Calculated properties

At the DFT (r2SCAN) level, Al2B2P3As (space group P3m1) shows a frequency of the lowest Γ-point optical mode (negative values denote imaginary frequencies) of 70.07 cm⁻¹.
According to SevenNet-0 (machine-learned potential), Mo5CuAl2 (space group P-4m2) has a frequency of the lowest Γ-point optical mode (negative values denote imaginary frequencies) of 78.67 cm⁻¹.